Simulation summary

DFT (PBEsol) gives NiZnGa$_{4}$(100) (C2/m, #12) (film thickness 6.7 Å) a mean distance to the nearest neighbour of 2.398 Å, a distance between the film's outermost nuclei of 4.854 Å and a shortest distance between two atoms of 2.337 Å.
DFT (PBEsol) gives the point defect $\mathrm{Rh_{Fe}}$ in orthorhombic iron disulfide (on 1 of 8 sublattice sites) a lattice constant a of 4.402 Å, a lattice constant b of 5.379 Å, a lattice constant c of 3.381 Å, a mean distance from the doped site to its 6 nearest neighbours of 2.311 Å and a change in volume per atom of 2.748 %.